First-principles data

When the Ru (10-12) grain boundary is calculated with LDA (VASP, on a learned potential's structure, mesh ang: 32), the grain-boundary energy γ_GB is 1.10 J/m2.